First-principles data

The (110) surface of full-Heusler TiMn2Ge (Fm-3m) (8.2 Å film) was studied in r²SCAN (remark: doubtful), where its calculated band gap equals 0.00 eV.